Calculations on CZTS (No. 82) (ε_[110] = -3.6%, uniaxial) with HSE06 hybrid DFT yield a calculated smallest direct gap of 1.450 eV, an energy relative to the unstrained cell of 7.373 meV/atom and a uniaxial stress, positive in tension of -3.134 GPa. Calculations on Co3Cu intermetallic (No. 187) with DFT (PBEsol) yield a net moment of 1.2 μB/atom. Calculations on the magnesium germanide MgGe2 (No. 166) with DFT-LDA yield an elastic Debye temperature of 298.4 K. With DFT (PBEsol), we obtain for WFeIr2 intermetallic (No. 123) an elastic Debye temperature of 472.1 K. With r2SCAN meta-GGA, we obtain for TiPd3 intermetallic (No. 59) (-1.5% (001) biaxial strain) a longest distance from Pd to its first shell of neighbours of 2.848 Å and a strain normal to the (001) plane of 1.589 %. Calculations on Ir5Fe (Pm) (at 4 GPa) with r2SCAN meta-GGA yield a density of states within about 0.2 eV of the Fermi level of 0.878 states/eV per atom, a spin polarisation near the Fermi level of 13.94 % and a largest spin moment on one atom of 3.048 μB. Calculations on LaIrZn intermetallic (No. 189) with DFT (PBEsol) yield an energy of formation of -0.6 eV/atom. Calculations on YbGa2Al2 intermetallic (No. 139) with WC (remark: doubtful: it includes the strain energy of another functional's geometry) yield an energy of formation of -0.4 eV/atom. Calculations on Mg3S2Te (No. 164) (uniaxially strained by -3% along [11-20], zero transverse strain) with HSE06 hybrid DFT yield a mean distance to the nearest neighbour of 2.665 Å, a shortest distance from Mg to its first shell of neighbours of 2.609 Å and a longest distance from Mg to its first shell of neighbours of 2.852 Å. With PET-MAD-S 1.6 (machine-learned potential), we obtain for HgPbSSe (No. 10) (at 3 gigapascals) a volume of 24 Å³/atom. With HSEsol, we obtain for SrCo2Ga2 (Fddd) (remark: doubtful: the gap is so narrow that the bands may be inverted) a mean electron mass of 0.22 m_e. With DFT (PBEsol), we obtain for the strontium ruthenium selenide SrRu2Se6 (No. 162) (remark: without LO-TO splitting) a top optical phonon of 232 cm-1. With WC, we obtain for MnPt7 intermetallic (No. 65) (+1.5% (001) biaxial strain) a density of states within about 0.2 eV of the Fermi level of 1.201 states/eV per atom, a spin polarisation near the Fermi level of 21.41 % and a largest spin moment on one atom of 3.656 μB. Calculations on Fr3CuAg2Bi2 intermetallic (No. 12) with DFT (PBEsol) yield a calculated smallest direct gap of 1.185 eV. With PBEsol+SOC, we obtain for the strontium iron tin germanide SrFeSn2Ge (No. 107) a density of states within about 0.2 eV of the Fermi level of 0.773 states/eV per atom, a largest spin moment on one atom of 1.436 μB and a largest orbital moment on one atom, in size of 0.075 μB. Calculations on the scandium bismuth telluride Sc5Bi4Te (No. 71) with r2SCAN meta-GGA yield a volume of 27 Å³/atom. Calculations on ordered Hf2Sc0.5Ga0.5N (No. 187) (ε_[1-100] = -1%, uniaxial) with DFT (PBEsol) yield a volume of 16 Å³/atom. Calculations on Ti3Cu4 (I4/mmm) with r2SCAN meta-GGA yield a lattice constant a of 3.117 Å, a lattice constant c of 19.82 Å, a density of 6.863 g/cm³ and a mean distance to the nearest neighbour of 2.576 Å. Measurements on it find a = 3.13, c = 19.94 Å (tetragonal). Calculations on B2 TiCu (Pm-3m) with DFT (PBEsol) yield a mean Fermi velocity of 2.804 10⁵ m/s, a spin polarisation near the Fermi level of 1.10 % and a largest spin moment on one atom of 0.557 μB. With DFT (PBEsol), we obtain for the cobalt tin fluoride CoSnF6 (No. 87) (antiferromagnetic order between adjacent (110) planes) a net moment of 0.0 μB/atom. With HSE12, we obtain for the cesium zinc phosphide CsZn4P3 (No. 166) a calculated band gap of 1.2 eV. With r2SCAN meta-GGA, we obtain for BaMn2Sn2 intermetallic (No. 139) a volume of 27 Å³/atom. Calculations on rubidium lead bromide (No. 167) with DFT (PBEsol) yield a volume of 38 Å³/atom. Calculations on CoPtNi3Al3 (P4mm) with DFT (PBEsol) yield a lowest optical phonon at the zone centre (negative if imaginary) of 94.90 cm⁻¹.